## CaGeSe2 (P21/m)
r²SCAN+rVV10 shifted to the HSE06 gap results
refractive index at long wavelengths: 3.32
electronic permittivity: 11.0
refractive index at 589 nm: 4.04
birefringence at long wavelengths: 0.528
birefringence at 589 nm: 1.407
onset of direct absorption at 1 per μm: 1.27 eV

## KLiZn2Br6 (C2/c)
r²SCAN+rVV10 results
electron density of states mass: 0.43 m_e
effective density of conduction states at 300 K: 7.1e+18 per cm³
distance to the next conduction band: 0.63 eV
hole mass: 5.5 m_e
hole density of states mass: 6.9 m_e
effective density of valence states at 300 K: 4.5e+20 per cm³

## TaV4Ru5 (P4/mmm)
r2SCAN results
net moment: 0.16 μB per atom

## betaII-lithium manganese silicate
HSE06 results
computed band gap: 4.92 eV

## Sc3IrGe2 (Pnma)
r2SCAN results
volume: 19.4 Å³ per atom

## Ce2MnN3 (Immm)
r2SCAN results
electrons per atom (filled shells, Ce 5d): 1.7
band centre from the Fermi level (filled shells, Ce 5d): -3.35 eV
electrons per atom (filled shells, Ce 4f): 1.0
band centre from the Fermi level (filled shells, Ce 4f): -1.26 eV
electrons per atom (filled shells, Mn 3d): 5.2
band centre from the Fermi level (filled shells, Mn 3d): -3.30 eV

## Y6MoSb2 (P-62m), 121Sb Mössbauer spectrum
r²SCAN+rVV10 results
isomer shift against InSb (Sb): 1.72 mm/s
quadrupole coupling (Sb): 0.22 mm/s
field gradient Vzz (Sb): -0.50 ×10²¹ V/m²
field gradient's asymmetry (Sb): 0.00

## Ta2PtSe6 (C2/m)
r²SCAN+rVV10 results
states at the Fermi level: 0.15 per eV per atom

## ilmenite CdSnO3 (R-3), 119Sn Mössbauer spectrum
r2SCAN results
isomer shift against CaSnO3 or SnO2 (Sn): 0.22 mm/s
quadrupole splitting (Sn): -0.32 mm/s
field gradient Vzz (Sn): 3.82 ×10²¹ V/m²
field gradient's asymmetry (Sn): 0.00

## Y2MgIr2 (C2/c)
r2SCAN results
field gradient Vzz (Y): 6.93 ×10²¹ V/m²
field gradient's asymmetry (Y): 0.82
field gradient Vzz (Mg): -2.84 ×10²¹ V/m²
field gradient's asymmetry (Mg): 0.31
quadrupole coupling size (Mg): 13.7 MHz
highest NQR line (Mg): 4.02 MHz

## PaSc3Tc3 (R3m)
r2SCAN results
nearest neighbours (Pa–Tc): 2.45 Å
nearest neighbours (Sc–Tc): 2.75 Å

## Cs2ThPo3 (C2/m)
r²SCAN+rVV10 results
energy above hull: 0.0 meV/atom
cohesive energy: 3.75 eV/atom
density: 6.54 g/cm³
formation energy with spin-orbit coupling: -1.131 eV/atom